Calculated properties

Crystal, Case, Functional, Remark, Result
a-Ta₂O₅ surface with OH coverage of 4.7 nm⁻², "etch step *Ta + *OH + HF(g) → *Ta-F + H2O(g) (HF turning OH into H2O), at a site with one Ta that starts bonded to O at 1.88, O at 1.93, O at 1.98, O at 2.01, O at 2.02 and O at 2.14 Å, 1.27 nm² cell", r2SCAN+rVV10, "one patch of a glass that a learned potential made; the saddle covers only a later part of the step; the surface is metastable, as it has a lower form", zero-point correction to the activation barrier (from the adsorbed state) 0.00 eV; zero-point correction to the transition-state energy (relative to the separated reactants) 0.07 eV
gas-phase reaction Mg(OtBu)2 + NH3 → Mg(NH2)(OtBu) + tBuOH, -, PBE0-D3(BJ), -, magnitude of the transition state's imaginary frequency 529 cm-1; N-H distance in the transition state (breaking bond) 1.467 Å; Mg-O distance in the transition state (breaking bond) 1.975 Å; O-H distance in the transition state (forming bond) 1.108 Å; Mg-N distance in the transition state (forming bond) 2.016 Å
Co(CH₃NC(CH₂)NCH₃) on the Si-terminated CoSi₂(111) surface, -, rev-vdW-DF2, -, Co-N bond length within the adsorbate 2.16 Å
formation of RuO₃(CH₃O)(OH) from RuO₄ and CH₃OH via gas-phase addition, -, ωB97M-V//ωB97X-D3(BJ), not checked against measurements, "activation enthalpy at 298 K (from separated reactants, singlet path) 116.1 kJ/mol"
one additional N atom incorporated in an amorphous TaN matrix, "in one cell, at the highest saddle of the easiest endless path, with nearby atoms Ta 1.93, Ta 1.97, Ta 1.98 Å away", DFT-r2SCAN, a learned potential made the glass, Bader charge of N -1.49 e; rough partial volume of N 10.2 Å³; largest displacement of a host atom (one of N) 0.41 Å
GaN, "Ti interstitial, charge +2, spin 1, about C3v symmetry, nucleus: Ga with 4 N at 1.94 to 1.97 Å, 4.08 Å from the atom with the most spin, mean of 3 alike", DD-PBE0 on HSE06 geometries, -, quadrupole coupling eQVzz/h of ⁶⁹Ga 13.4 MHz; net spin on the atom (in its Voronoi cell) 0.003 electrons
amorphous InGaZnO₄ cooled from the melt at 3 K/ps, "O atom (bonded to 1 Ga and 2 Zn; 3.91 Å from the defect) at an O vacancy (charge +2; the missing O was bonded to 1 In, 1 Ga and 1 Zn; nearest metals Zn at 2.3 Å, Zn at 2.8 Å, Ga at 3.0 Å, Ga at 3.0 Å and In at 3.2 Å)", DFT-r2SCAN, "not checked against measurements; a learned potential made the glass; without the cell's charged background, about 0.2 eV higher per unit of positive charge; with the core hole its sign may differ", initial-state O 1s binding-energy shift (relative to its element's mean in the defect-free film) -0.02 eV; initial-state O 1s binding-energy shift (relative to the same atom without the defect) -0.03 eV
ZnO, substitutional Sr impurity at the Zn site, r2SCAN with HSE06 band edges, -, only stable charge 0.00 e
clean Si(001)-2×1, "reaction GeH2(g) → GeH2* (addition to dangling bonds; the Ge atom bridges the two sites) at the two atoms of one dimer (bare Si and bare Si), 2.36 nm² cell", r2SCAN+rVV10, not checked against measurements, reaction energy (from the separated reactants to the product) -3.11 eV
In₂O₃ (amorphous), "O atom (bonded to 3 In; 2.65 Å from the defect) at interstitial H (charge -1; as H on metal; nearest metals In at 1.9 Å, In at 2.0 Å, In at 2.9 Å, In at 3.1 Å and In at 3.1 Å)", HSE06 on r2SCAN geometries, such values missed their lab check; a learned potential made the glass; usually not the lowest form at this charge, quadrupole coupling C_Q of ¹⁷O 4.87 MHz
adsorbed HCl on Al-terminated Al₃Ti(110), -, rev-vdW-DF2, -, Cl-H bond length within the adsorbate 1.32 Å
Ru (hcp) sigma-7 (213̄0)[0001] symmetric tilt boundary containing N, one solute atom per 0.61 nm², RPBE, "only its sign in r2SCAN was checked against measurements; a lower, rearranged form isn't counted; the host has moments that may be an artifact", Rice-Wang change in the work of separation per solute atom (negative if embrittling) (solute left where the cleavage finds it) -0.80 eV